r2SCAN on r2SCAN+rVV10 geometries predicts that a C atom (in C2H6In; bonded to 3 H and In; one of 2 alike) of the adsorbed product of the step InMe3 → InMe2* + Me* on bare Cu(111) surface (surface concentration Γ = 1.14 nm⁻²) (remark: the product may have lower forms) has a Bader atomic charge q(C) in the electronic ground state of -0.37 e, a Bader charge on C in the core-hole state, including the charge of the hole of -1.22 e, a screening electrons gained by the adsorbate with the core hole (Bader count, which overstates charge transfer) of 0.63 and a range of initial-state C 1s core-level shifts among like atoms (max − min) of 0.06 eV.

r2SCAN on r2SCAN+rVV10 geometries predicts that a C atom (bonded to 3 C and Ru) of intact adsorbed Ru(EtCp)2 on bare Mo(110) (coverage 0.89 per nm²) (remark: partly dissociated, with a bond stretched by over 18%) has a Bader atomic charge q(C) in the electronic ground state of 0.01 e, a Bader charge on C in the core-hole state, including the charge of the hole of -1.21 e and a screening electrons gained by the adsorbate with the core hole (Bader count, which overstates charge transfer) of 0.80.

r2SCAN on r2SCAN+rVV10 geometries gives a C atom (in a molecule with no bond to the surface; bonded to 3 C) of intact adsorbed benzaldehyde on hydroxylated α-Al2O3(0001), with 15.3 bridging OH per nm² (coverage 0.73 per nm²) (remark: less sure, as electrons probably drifted into a level that the hole pulls down) a Bader charge on C in the core-hole state, including the charge of the hole of -1.24 e and a screening electrons gained by the adsorbate with the core hole (Bader count, which overstates charge transfer) of 0.14.

r2SCAN on r2SCAN+rVV10 geometries gives a C atom (in C6H18N3O3Zr; bonded to 3 H and N; one of 5 alike) of the adsorbed product of the step O-Zr(NMe2)3* + O3 → O-Zr(NMe2)2(NMeCH2-OOOH)* (earlier: Zr(NMe2)4 binds at O-H and loses NMe2 as HNMe2) on (101) surface of α-cristobalite SiO2 with a single-silanol density of 4.9 nm⁻² (surface concentration Γ = 0.61 nm⁻²) (remark: the product may have lower forms) a Bader atomic charge q(C) in the electronic ground state of 0.33 e, a Bader charge on C in the core-hole state, including the charge of the hole of -0.78 e, a screening electrons gained by the adsorbate with the core hole (Bader count, which overstates charge transfer) of 0.10 and a range of initial-state C 1s core-level shifts among like atoms (max − min) of 0.14 eV.

r2SCAN on r2SCAN+rVV10 geometries predicts that a C atom (bonded to 3 H and C; one of 2 alike) of intact adsorbed AlMe2(OiPr) on β-Si3N4(0001):F,NH (6.0 and 6.0 nm⁻²) (surface concentration Γ = 0.67 nm⁻²) (remark: at best metastable, as a reacted form is lower) has a Bader atomic charge q(C) in the electronic ground state of 0.10 e, a Bader charge on C in the core-hole state, including the charge of the hole of -1.07 e and a screening electrons gained by the adsorbate with the core hole (Bader count, which overstates charge transfer) of 0.05.

r2SCAN on r2SCAN+rVV10 geometries predicts that a C atom (in C4H11NSi; bonded to 2 H, N and C; one of 2 alike) of reacted SiH3(NEt2) (split into C4H11NSi (on Ir and O), OH (with O from the slab, with no bond to the surface) and H (on Ir)) on Ir(111), with a quarter layer of O in fcc hollows (2×2) (coverage 0.98 per nm²) (remark: other products may be lower) has a Bader atomic charge q(C) in the electronic ground state of 0.28 e, a Bader charge on C in the core-hole state, including the charge of the hole of -0.78 e, a screening electrons gained by the adsorbate with the core hole (Bader count, which overstates charge transfer) of 0.48 and a range of initial-state C 1s core-level shifts among like atoms (max − min) of 0.17 eV.